Calculated properties

Q: What does DFT-r2SCAN give for Pd at the fcc Cu Σ9 (221)[1-10] symmetric tilt GB (solute replacing Cu at 2.2 Å from the GB plane, coverage of 1 atom per 0.77 nm²) (remark: this method missed its lab check)?
A: The segregation energy from a substitutional site in bulk Cu (negative if bound) is -0.02 eV.